Calculated properties

K4Zn2Sn12Ge9 in P42/mmc by r2SCAN -> bulk modulus 44 GPa